Simulation summary

compound  system  functional  remark  result
step in which adsorbed CCHO and adsorbed O react to give adsorbed CCO and adsorbed OH on Ir(211)  -  rev-vdW-DF2  -  length of the breaking C-H bond in the transition state 1.41 Å; d$_{TS}$(H-O), forming bond 1.22 Å; magnitude of the imaginary vibrational wavenumber at the saddle point, slab kept rigid 1426 cm-1; Bader charge on the adsorbate in the transition state (net) -0.94 e; zero-point vibrational energy correction to the forward reaction barrier -0.16 eV
surface reaction C$_2$H$_6$_ads → C$_2$H$_5$_ads + H_ads on single-crystal Mo(110)  -  rev-vdW-DF2  -  length of the breaking C-H bond in the transition state 1.53 Å; magnitude of the imaginary vibrational wavenumber at the saddle point, slab kept rigid 878 cm-1; Bader charge on the adsorbate in the transition state (net) -0.41 e; zero-point vibrational energy correction to the forward reaction barrier -0.16 eV
step in which adsorbed CHCHCHCHC and adsorbed O react to give adsorbed CCHCHCHC and adsorbed OH on Ru(10$\bar{1}$1)  -  rev-vdW-DF2  -  length of the breaking C-H bond in the transition state 1.43 Å; d$_{TS}$(H-O), forming bond 1.36 Å; magnitude of the imaginary vibrational wavenumber at the saddle point, slab kept rigid 1536 cm-1; Bader charge on the adsorbate in the transition state (net) -1.73 e; zero-point vibrational energy correction to the forward reaction barrier -0.11 eV
the reaction CH3C(CH2)OH* → CH2C(CH2)OH* + H* on Ni(111)  -  rev-vdW-DF2  -  length of the breaking C-H bond in the transition state 1.49 Å; magnitude of the imaginary vibrational wavenumber at the saddle point, slab kept rigid 929 cm-1; Bader charge on the adsorbate in the transition state (net) -0.26 e; zero-point vibrational energy correction to the forward reaction barrier -0.16 eV
reaction cyclo[C(CH2CH3)CH2CH2CHCH]* → EtCpH* + H* on Co(0001)  EtCpH: 1-ethylcyclopentadiene  rev-vdW-DF2  -  length of the breaking C-H bond in the transition state 1.48 Å; magnitude of the imaginary vibrational wavenumber at the saddle point, slab kept rigid 666 cm-1; Bader charge on the adsorbate in the transition state (net) -0.52 e; zero-point vibrational energy correction to the forward reaction barrier -0.14 eV
reaction Co(iPr-dad)2* → Co(CH3CH(CH3)NCHCNCH(CH3)CH3)(iPr-dad)* + H* on Co/Si-terminated CoSi(100)  iPr-dad: 1,4-diisopropyl-1,4-diazabutadiene  rev-vdW-DF2  -  length of the breaking C-H bond in the transition state 1.79 Å; magnitude of the imaginary vibrational wavenumber at the saddle point, slab kept rigid 452 cm-1; Bader charge on the adsorbate in the transition state (net) -0.26 e; zero-point vibrational energy correction to the forward reaction barrier -0.18 eV
elementary step *EtCp → *cyclo[C(CHCH$_3$)CHCHCHCH] + *H over Rh(211)  -  rev-vdW-DF2  -  length of the breaking C-H bond in the transition state 1.42 Å; magnitude of the imaginary vibrational wavenumber at the saddle point, slab kept rigid 512 cm-1; Bader charge on the adsorbate in the transition state (net) -0.13 e; zero-point vibrational energy correction to the forward reaction barrier -0.12 eV
reaction TiCpCl3* → Ti(cyclo[CCHCHCHCH])Cl3* + H* on Si-terminated C54-TiSi2(111) precovered with 7.3 CH3 per nm²  simulation cell of 1.36 nm² in the surface plane  rev-vdW-DF2  the surface itself rearranges; counts from the reactant's rearranged layer; the top may be too high, as its layer is in a higher form than the reactant's; may include a further rebuilding of the surface  length of the breaking C-H bond in the transition state 1.62 Å; magnitude of the imaginary vibrational wavenumber at the saddle point, slab kept rigid 872 cm-1; Bader charge on the adsorbate in the transition state (net) -0.79 e; zero-point vibrational energy correction to the forward reaction barrier -0.18 eV
reaction Ni(iPr-amd)2* → Ni(CH3CH(CH3)NC(CH3)NC(CH3)CH3)(iPr-amd)* + H* on Al/Ni-terminated NiAl(110) precovered with 0.6 iPr-amd per nm²  1.64 nm² cell, iPr-amd: N,N'-diisopropylacetamidinate  rev-vdW-DF2  -  length of the breaking C-H bond in the transition state 1.83 Å; magnitude of the imaginary vibrational wavenumber at the saddle point, slab kept rigid 460 cm-1; Bader charge on the adsorbate in the transition state (net) -0.06 e; zero-point vibrational energy correction to the forward reaction barrier -0.20 eV
surface reaction CHCHCCH_ads → CHCCHC_ads + H_ads on single-crystal Cu(111)  -  rev-vdW-DF2  -  length of the breaking C-H bond in the transition state 1.80 Å; magnitude of the imaginary vibrational wavenumber at the saddle point, slab kept rigid 894 cm-1; Bader charge on the adsorbate in the transition state (net) -1.07 e; zero-point vibrational energy correction to the forward reaction barrier -0.17 eV
CHC(a) → C2(a) + H(a) on the Si-terminated (111) face of CoSi$_2$  -  rev-vdW-DF2  -  length of the breaking C-H bond in the transition state 1.36 Å; magnitude of the imaginary vibrational wavenumber at the saddle point, slab kept rigid 1010 cm-1; Bader charge on the adsorbate in the transition state (net) -1.63 e; zero-point vibrational energy correction to the forward reaction barrier -0.16 eV
CH$_3$CH$_2$CHC* → CH$_3$CHCHC* + H* on Al/Sc-terminated Al$_3$Sc(111)  -  rev-vdW-DF2  -  length of the breaking C-H bond in the transition state 1.60 Å; magnitude of the imaginary vibrational wavenumber at the saddle point, slab kept rigid 867 cm-1; Bader charge on the adsorbate in the transition state (net) -2.19 e; zero-point vibrational energy correction to the forward reaction barrier -0.16 eV
N(CH$_3$)$_2$(ads) → CH$_3$NCH$_2$(ads) + H(ads) on Si-terminated PtSi(011) (axes b < a < c)  -  rev-vdW-DF2  -  length of the breaking C-H bond in the transition state 1.67 Å; magnitude of the imaginary vibrational wavenumber at the saddle point, slab kept rigid 708 cm-1; Bader charge on the adsorbate in the transition state (net) -0.74 e; zero-point vibrational energy correction to the forward reaction barrier -0.14 eV
the reaction CH2CH* → CH2C* + H* on Al-terminated RuAl(100)  -  rev-vdW-DF2  -  length of the breaking C-H bond in the transition state 1.81 Å; magnitude of the imaginary vibrational wavenumber at the saddle point, slab kept rigid 684 cm-1; Bader charge on the adsorbate in the transition state (net) -2.12 e; zero-point vibrational energy correction to the forward reaction barrier -0.15 eV